Crystal & Method & Remark & net magnetization [μB/atom] \\
\hline
M-type HoTaO4 & hybrid DFT (HSE06) & 4f moments left out & 0.0 \\